Computed values

| crystal | symmetry | system | functional | remark | ⁵¹V isotropic HFCC [MHz] | axial anisotropy (A∥ − A_iso)/2 of the ⁵¹V hyperfine tensor [MHz] |
|---|---|---|---|---|---|---|
| β-Si3N4 | P63/m | vanadium (V, which isn't a vacancy) on Si's site, charge 0, spin 1/2, about Cs symmetry, nucleus: V with 4 N at 1.84 to 1.87 Å, part of the defect and with the most spin | r2SCAN on HSE06 geometries | transition-metal guests' couplings missed their lab check; the orbital term is left out, and may be large | -43.4 | 88.9 |
| HfSiO4 | I41/amd | vanadium (V, which isn't a vacancy) on Hf's site, charge -1, spin 1, about Cs symmetry, nucleus: V with 7 O at 2.01 to 2.28 Å, part of the defect and with the most spin | DD-PBE0 on HSE06 geometries | transition-metal guests' couplings missed their lab check; the orbital term is left out, and may be large | -154 | 35.3 |